Simulation summary

CuNbNiRu [#47] | SCAN | DOS within ~0.2 eV of E_F 0.266 states/eV per atom | ⟨v_F⟩ 3.724 10⁵ m/s
Bi2OSe2 [#12] | r²SCAN+rVV10 (remark: doubtful: it includes the strain energy of another functional's geometry) | formation enthalpy -0.72 eV per atom
Ge3O6Sn [#146], under an applied pressure of 1.5 GPa | SCAN+rVV10 | mean atomic volume 13.6 A^3/atom
GeSi2 [#141], uniaxial strain ∥ [100]: +2%, transverse dimensions constant | TASK | theoretical energy band gap 0.77 eV
SeTi [#194], uniaxially strained by -1% along [0001] | r2SCAN | lowest q = 0 optical phonon frequency ν_opt (minus sign if imaginary) 172.2 cm-1
Fe3Al [Fm-3m], +2% biaxial strain in the (001) plane | r²SCAN+SOC | DOS within ~0.2 eV of E_F 0.585 states/eV per atom | largest local spin magnetic moment μ_spin 2.584 μB | magnitude of the largest atomic orbital magnetic moment 0.048 μB; vs expt.: unstrained Fe3Al (D03, Fm-3m): ordered moment = 1.46 μB (for Fe, Fe1 site)
Sr2AuCuAs2 [P-6m2] | PBEsol | lowest q = 0 optical phonon frequency ν_opt (minus sign if imaginary) 51.69 cm-1
C4TaZr3 [#221] | r2SCAN | mass density 8.357 g cm⁻³ | average nearest-neighbour interatomic distance 2.320 Å | lattice constant a 4.640 Å | average distance from the Zr site to its 6 nearest neighbors 2.320 Å
MgS2SeZn2 [#44] | PBEsol | transverse sound velocity v_t of the polycrystalline aggregate 2.536 km/s | elastic-constant Debye temperature T_D 305.4 K
C2Nb2Ta [#127] | r²SCAN+SOC | DOS within ~0.4 eV of E_F 0.414 states/eV per atom | formation energy referenced to the P4/mbm phases of Nb3C2 and Ta3C2 -9.049 meV/atom
FePt4 [C2/m] | r2SCAN | DOS within ~0.4 eV of E_F 0.964 states/eV per atom | spin polarization near the Fermi level -12.50 % | largest local spin magnetic moment μ_spin 3.292 μB
YPdAu4 [R3m] | optB86b-vdW | theoretical energy band gap 0.00 eV